Calculated properties

| Compound | Space group | Functional | Result |
|---|---|---|---|
| Ag3AsSe3 | R3c | DFT-r2SCAN | no 3.108; refractive index for polarisation parallel to the c-axis 2.732 |
| AlCu2InS3Se | P1 | DFT-r2SCAN | refractive index with the optical electric field at polar angle 36° from the z-axis and azimuthal angle −33° from the x-axis 2.679; refractive index with the optical electric field at polar angle 82° from the z-axis and azimuthal angle −135° from the x-axis 2.697; refractive index with the optical electric field at polar angle 55° from the z-axis and azimuthal angle 129° from the x-axis 2.720 |
| B6Ba3H2O13 | Pc | DFT-r2SCAN | refractive index with the optical electric field at polar angle 31° from the z-axis and azimuthal angle 180° from the x-axis 1.674; refractive index nb (E ∥ b) 1.684; refractive index with the optical electric field at polar angle 59° from the z-axis and azimuthal angle 0° from the x-axis 1.687 |
| Ba2In2O5 | Pmm2 | DFT-r2SCAN | refractive index for light polarized along the a axis 2.116; refractive index nb (E ∥ b) 2.150; refractive index for polarisation parallel to the c-axis 2.020 |
| melilite-type MgO7Si2Sr2 | - | DFT-r2SCAN | no 1.643; refractive index for polarisation parallel to the c-axis 1.656 |
| HgSe4SnTl2 | I-42m | DFT-r2SCAN | no 2.964; refractive index for polarisation parallel to the c-axis 3.197 |
| FOP | P21 | DFT-r2SCAN | refractive index with the optical electric field at polar angle 86° from the z-axis and azimuthal angle 0° from the x-axis 1.506; refractive index with the optical electric field at polar angle 4° from the z-axis and azimuthal angle 180° from the x-axis 1.661; refractive index nb (E ∥ b) 1.743 |
| LiHgPO4 | P-421m | DFT-r2SCAN | no 1.873; refractive index for polarisation parallel to the c-axis 1.708 |
| Cu4TiSe4 | I-42m | DFT-r2SCAN | no 3.116; refractive index for polarisation parallel to the c-axis 3.151 |
| Hf2Ni4Sb4Zr | I-42m | DFT-r2SCAN | no 4.210; refractive index for polarisation parallel to the c-axis 4.156 |
| BeCdP4Si2 | I-4 | DFT-r2SCAN | no 3.051; refractive index for polarisation parallel to the c-axis 3.086 |
| Ag2GeS4Sr | I222 | DFT-r2SCAN | refractive index for light polarized along the a axis 2.569; refractive index nb (E ∥ b) 2.499; refractive index for polarisation parallel to the c-axis 2.324 |